According to PBE+D4, a rock salt AlN(001) slab (4.0 Å film) has a VBM depth below vacuum of 5.08 eV. Experiment gives AlN (P63mc) an ionisation energy of 9.5 eV (air-exposed epitaxial film, unchanged after sputter and anneal, synchrotron ARUPS).
According to AM05, the (110) surface of 3C-SiC (F-43m) (20.0 Å film, hydrogen-capped) has a VBM depth below vacuum of 4.94 eV.
At the WC level, a nanosheet of Bi1 Sb1 Se2 Te1 shows a VBM depth below vacuum of 5.79 eV.
At the rev-vdW-DF2 level, an As2 In3 P1(100) slab (I-4m2, #119) (8.5 Å film) shows a VBM depth below vacuum of 4.99 eV.
At the PBE level, an Al1 O4 P1(001) slab (P2₁, #4) (9.0 Å film) shows a VBM depth below vacuum of 7.82 eV.
According to HSE06+D3(BJ), a nanosheet of I1 P1 Zn2 (R3m, #160) (1 layer) (remark: doubtful) has a VBM depth below vacuum of 4.43 eV.
At the PBE+D3 level, a Mg1 O4 Zn3(010) slab (Amm2, #38) (7.9 Å film) shows a VBM depth below vacuum of 5.88 eV.
At the SCAN level, a Cs1 F2 K1(110) slab (P4/mmm, #123) (11.7 Å film) shows a VBM depth below vacuum of 5.58 eV.
At the r2SCAN level, a Ge1 N4 Si2(010) slab (P2₁/m, #11) (7.4 Å film) shows a VBM depth below vacuum of 6.06 eV.
At the PBEsol+D3 level, a cubic BAs(110) slab (6.8 Å film) shows a VBM depth below vacuum of 5.15 eV.
According to r2SCAN, a nanosheet of Mo1 O6 W1 (Pm, #6) (2 layers) (remark: doubtful) has a VBM depth below vacuum of 7.99 eV.
According to PBE, a K1 S2 Sb1(001) slab (C2/c, #15) (5.9 Å film) has a VBM depth below vacuum of 4.89 eV.
According to WC, a film with its surfaces parallel to the (001) planes of Hg (about 8 Å thick) has a VBM depth below vacuum of 5.44 eV.
According to LDA, a Cd1 Mg1 Se2(11-20) slab (P3m1, #156) (8.6 Å film) has a VBM depth below vacuum of 6.20 eV.
At the PBE level, a w-InN(11-20) slab (7.1 Å film) shows a VBM depth below vacuum of 5.33 eV.
According to rVV10, a nanosheet of S4 Se2 Sn2 Ti1 (Cm, #8) (1 layer) (remark: doubtful) has a VBM depth below vacuum of 6.09 eV.
At the PBE+D3 level, a film with its surfaces parallel to the (010) planes of N2 O1 Si2 (about 8 Å thick, with P for the outermost N) shows a VBM depth below vacuum of 5.48 eV.
At the PBE level, an Ag4 Br5 Na1(100) slab (C2/m, #12) (6.0 Å film) shows a VBM depth below vacuum of 5.89 eV.
According to PBEsol, a CaAl2Si2-type BaCd₂As₂(10-11) slab (P-3m1, #164) (10.4 Å film) has a VBM depth below vacuum of 4.39 eV.
At the r2SCAN level, a thortveitite-type Mg₂As₂O₇(110) slab (5.2 Å film) shows a VBM depth below vacuum of 8.02 eV.
At the PBE+D3(BJ) level, an As1 Cd2 Cl1(11-20) slab (R3m, #160) (4.4 Å film) shows a VBM depth below vacuum of 5.47 eV.
At the PBE level, a Cd1 P2 Sn1(11-20) slab (R3m, #160) (8.5 Å film) shows a VBM depth below vacuum of 5.13 eV.
At the r2SCAN level, an ε-Lu₂S₃(0001) slab (12.0 Å film) shows a VBM depth below vacuum of 7.51 eV.
According to PBE, the (11-20) surface of GaAlN2 (P3m1) (4.7 Å film) has a VBM depth below vacuum of 5.44 eV.